The neutral Vac(Ru) defect (next to 8 Hf) in ordered Hf₀.₇₅Zr₀.₂₅Ru in Pmmm (relative to the pure elements, supercell of 32 atoms) was studied in PET-MAD-S 1.6 (machine-learned potential), where its defect formation enthalpy ΔH_f equals 2.4 eV.